First-principles data

MgBe$_2$N$_2$ in P-3m1, No. 164 by r²SCAN => shear modulus 182 GPa, Young's modulus 418 GPa
LiLuSe$_2$ in R-3m, No. 166 by r²SCAN => shear modulus 30 GPa, Young's modulus 74 GPa
CaSn3 in Pm-3m by r²SCAN => shear modulus 26 GPa, Young's modulus 67 GPa
Y$_2$CoRu$_3$ in R-3m, No. 166 by r²SCAN => shear modulus 36 GPa, Young's modulus 102 GPa
Y$_2$MgAg$_3$ in P-3m1, No. 164 by r²SCAN => shear modulus 21 GPa, Young's modulus 58 GPa
MoTeSe in P-3m1, No. 164 by r2SCAN+rVV10 => shear modulus 32 GPa, Young's modulus 77 GPa
Nb$_4$BeC$_2$ in Cmcm, No. 63 by r²SCAN => shear modulus 127 GPa, Young's modulus 322 GPa
ZrVSi in P4/nmm, No. 129 by r2SCAN+D4 => shear modulus 78 GPa, Young's modulus 202 GPa
Na$_3$Cd$_{11}$ in Immm, No. 71 by r2SCAN+rVV10 => shear modulus 9 GPa, Young's modulus 25 GPa
CaMn$_2$O$_4$ in Fddd, No. 70 by r2SCAN+U => shear modulus 46 GPa, Young's modulus 121 GPa
Ca$_2$ZnSe$_3$ in Cc, No. 9 by r2SCAN+rVV10 => shear modulus 25 GPa, Young's modulus 61 GPa
Ti$_2$NbPd in Fm-3m, No. 225 by r2SCAN+rVV10 => shear modulus 57 GPa, Young's modulus 152 GPa